First-principles data

Formula, System, Functional, Remark, Result
a free-standing (001) film of 6 cation layers cut from tetragonal (P42/nmc) Hf0.5Zr0.5O2, "indexed on a 3.6 × 3.6 × 5.2 Å cell, Hf and Zr in alternate planes, with 2 × (O replaced by NH) on each face per 26 Å² cell", r2SCAN+rVV10, not checked against measurements; it may have no barrier to the lower form; only metastable, mean bond length of NH bound to 2 cations (at the surface) 2.10 Å; mean Bader charge of NH bound to 2 cations (at the surface) -1.19 e; mean bond length of O bound to 4 cations (at the surface) 2.22 Å; mean Bader charge of O bound to 4 cations (at the surface) -1.34 e
"freestanding ZrO2 membrane with (101) faces and 8 cation layers, derived from the polar oIII polymorph (Pca2_1)", "polar axis along c, 1 O replaced by NH on each surface per 37 Å² cell", r2SCAN+rVV10, not checked against measurements; it may have no barrier to the lower form; only metastable, mean bond length of NH bound to 2 cations (at the polarization's negative face) 2.12 Å; mean Bader charge of NH bound to 2 cations (at the polarization's negative face) -1.15 e; mean bond length of O bound to 2 cations (at the polarization's negative face) 1.97 Å; mean Bader charge of O bound to 2 cations (at the polarization's negative face) -1.25 e; mean bond length of O bound to 3 cations (at the polarization's negative face) 2.14 Å; mean Bader charge of O bound to 3 cations (at the polarization's negative face) -1.32 e
free-standing (100)-cut slab of Pbca TiO2 (brookite) containing 6 layers of metal atoms, "hkl in the 9.2 × 5.4 × 5.1 Å cell setting, NH-for-O substitution at 1 per 28 Å² on each face", r2SCAN+rVV10, not checked against measurements, mean bond length of NH bound to 2 cations (at the surface) 1.92 Å; mean Bader charge of NH bound to 2 cations (at the surface) -0.95 e; mean bond length of O bound to 2 cations (at the surface) 1.84 Å; mean Bader charge of O bound to 2 cations (at the surface) -1.09 e; mean bond length of O bound to 3 cations (at the surface) 1.94 Å; mean Bader charge of O bound to 3 cations (at the surface) -1.17 e